Crystal	Symmetry	Case	Functional	Remark	Result
pentatitanium trisilicide	P63/mcm	Al substituting for Si, 1-in-18 replacement	DFT-HSE06	-	near-Fermi-level density of states (DOS, window half-width ≈ 0.4 eV) 0.418 states/eV per atom
Sc2IrBiO8	Cmmm	neutral O vacancy (next to 1 Bi, 1 Ir and 1 Sc), 24-atom cell	DFT-PBEsol	not the ground state; doubtful: the moment doesn't fit the electron count, so bands are partly filled on this k-mesh	near-Fermi-level density of states (DOS, window half-width ≈ 0.4 eV) 0.283 states/eV per atom; spin polarization near EF -16.80 %; total spin moment per cell 3.679 Bohr magnetons; highest spin moment of any atom 0.801 Bohr magnetons
YCuBC	P4/nmm	-	DFT-PBEsol	-	near-Fermi-level density of states (DOS, window half-width ≈ 0.4 eV) 0.281 states/eV per atom
intermetallic Pd2In3	P-3m1	Sn substituting for Pd, x_Sn = 25%	DFT-PBEsol	-	near-Fermi-level density of states (DOS, window half-width ≈ 0.4 eV) 0.428 states/eV per atom
ordered Sr0.5Ca0.5Ag3	Pmm2	-	DFT-HSE06	-	near-Fermi-level density of states (DOS, window half-width ≈ 0.4 eV) 0.313 states/eV per atom
intermetallic Mg2CoSn	P63/mmc	Sb substituting for Sn, 1-in-8 replacement	DFT-HSE06	-	near-Fermi-level density of states (DOS, window half-width ≈ 0.4 eV) 0.357 states/eV per atom
intermetallic HfCu2Al	P63/mmc	-	optB88-vdW	-	near-Fermi-level density of states (DOS, window half-width ≈ 0.4 eV) 0.365 states/eV per atom
TaNb3Co6Cu2	Cm	neutral O interstitial, 36-atom cell	DFT-r2SCAN	-	near-Fermi-level density of states (DOS, window half-width ≈ 0.4 eV) 1.059 states/eV per atom
Ti2Cr2C3N	R-3m	-	r2SCAN-L	-	near-Fermi-level density of states (DOS, window half-width ≈ 0.4 eV) 0.576 states/eV per atom
HfTiZn2	Fm-3m	neutral Hf vacancy, 32-atom cell	DFT-r2SCAN	-	near-Fermi-level density of states (DOS, window half-width ≈ 0.4 eV) 0.697 states/eV per atom
tantalum titanium carbide (Ta4Ti3C7)	R3m	Ag substituting for Ti (site 3 of 3), x_Ag = 11.1%	DFT-r2SCAN	-	near-Fermi-level density of states (DOS, window half-width ≈ 0.4 eV) 0.294 states/eV per atom
intermetallic Ta2RuPt	I4/mmm	Mo substituting for Ru, 1-in-8 replacement	mBEEF	-	near-Fermi-level density of states (DOS, window half-width ≈ 0.4 eV) 0.747 states/eV per atom